{"formula": "Sc4HfN4", "sg": "R-3m", "xc": "DFT (r2SCAN)", "mass per unit volume [g cm⁻³]": 5.91, "formation energy ΔE_cp relative to the most competing phases [meV/atom]": 47, "atomisation energy per atom [eV/atom]": 6.53, "density of states at the Fermi level [per eV per atom]": 0.36}
{"formula": "beta-NaVO₃", "sg": "Pnma, #62", "case": "temperature: 300, mass of: Na, mass: 7.0", "xc": "Boltzmann equation in r2SCAN, with Na's mass set to 7", "wave-like tunneling fraction of the lattice thermal conductivity at 300 K from the Boltzmann transport equation in r2SCAN with the mass of one element altered [%]": 17.63, "4-phonon to total scattering rate ratio τ_4ph⁻¹/τ_tot⁻¹ for heat-carrying modes with one element's mass rescaled (phonon BTE, r2SCAN, 300 K) [%]": 20.8, "mean free path above which phonons carry half of the heat at 300 K (Boltzmann transport equation, r²SCAN, altered mass for one element) [nm]": 4.1, "κ_ph,a (300 K, r2SCAN BTE, modified mass for one atomic species) [W m⁻¹ K⁻¹]": 1.72, "r2SCAN lattice thermal conductivity κ_lat in the b direction at 300 K from the Boltzmann transport equation with one element's mass altered [W m⁻¹ K⁻¹]": 4.28, "κ_L along c at 300 K (r2SCAN BTE, mass of one atomic species changed) [W m⁻¹ K⁻¹]": 1.11}
{"formula": "Ca₂Sb₂S₅", "sg": "P2₁/c, #14", "xc": "a photodiode's simulation (drift-diffusion, with HSE06's gap and AMSET on r2SCAN's bands)", "photodiode 3 dB bandwidth [GHz]": 2.46, "bandwidth-efficiency product (BEP) [GHz]": 2.46, "saturation photocurrent density [A/cm²]": 202.3, "quantum efficiency η at λ = 355 nm [%]": 100}
{"formula": "cubic HfV₂O₇", "sg": "Pa-3, #205", "xc": "DFT (r2SCAN)", "Raman shift of the strongest line above 50 cm⁻¹ [cm⁻¹]": 818, "Raman scattering efficiency of the strongest peak above 50 cm⁻¹ [10⁻⁹ per cm and steradian]": 693.9, "Raman efficiency summed over all non-longitudinal modes above 50 cm⁻¹ [10⁻⁹ per cm and steradian]": 1557.5, "area fraction of the strongest peak in the Raman spectrum [%]": 45, "highest Γ-point phonon frequency without LO–TO splitting [cm⁻¹]": 1055}